Computed values

[r2SCAN on HSE06 geometries] alpha-quartz silicon dioxide, Ga_Si–C_Si center, charge 0, spin 1/2, about C1 symmetry, nucleus: O with 2 Si at 1.60 to 1.62 Å, 2.58 Å from the atom with the most spin: ¹⁷O quadrupole coupling constant = -4.89 MHz, spin density integrated over the atom's Voronoi cell = 0.060 electrons